Simulation summary

Task: estimate the r²SCAN ΔSCF on r²SCAN+rVV10 geometries result for an S atom (in FeHS; bonded to H and Fe; accepting an H bond from O) of the adsorbed product of the step O-Fe(C5H5)* + H2S → O-Fe(SH)* + CpH (earlier: FeCp2 binds at O-H and loses Cp as CpH) on α-cristobalite SiO2(101) with 4.9 single silanols per nm² (coverage 0.61 per nm²) (remark: not checked against measurements; the product may have lower forms).
Answer: S 2p3/2 CLS in the initial-state approximation, relative to S bonded to 2 H in an isolated H$_2$S molecule -0.33 eV